{"compound": "Pb2CdSn3Te6", "space_group": "P4/mmm, no. 123", "system": "+1% uniaxial strain along [110]", "method": "DFT (PBEsol)", "calculated VBM–CBM gap [eV]": 0.00}